{"compound": "gaseous TeMeBr", "system": "name: bromo(methyl)tellurium", "method": "G0W0@ωB97X-D3(BJ)//ωB97X-D3(BJ)", "negative of the energy of occupied level 1 relative to vacuum, counted from the highest, degenerate levels grouped [eV]": 8.1}
{"compound": "ZnInGaO4", "space_group": "R3m", "system": "Sb-for-Zn substitution, ordered model, q = +2, 1 unpaired electron(s), no phonon–free-carrier scattering, direction-averaged", "method": "HSE06 (partly with r²SCAN force constants) + T-matrix and Boltzmann transport", "remark": "the same calculation in r2SCAN missed its lab check on dopants that give free carriers; the defect's scattering is probably a little low; leaves out scattering by the defect's spin or reorientation; the real, disordered material conducts heat much less well", "lattice thermal conductivity at 300 K for a defect concentration of 1 × 10¹⁷ cm⁻³ [W/(m K)]": 24.5, "κ_lat(300 K) at a defect concentration of 1×10¹⁸ cm⁻³ [W/(m K)]": 23.8, "lattice thermal conductivity (LTC) with 1 × 10^19 defects/cm^3 at T = 300 K [W/(m K)]": 20.3, "lattice thermal conductivity at 300 K for a defect concentration of 1 × 10²⁰ cm⁻³ [W/(m K)]": 12.6, "phononic thermal conductivity at 300 K with 1 × 10²¹ defects per cubic centimetre [W/(m K)]": 4.94}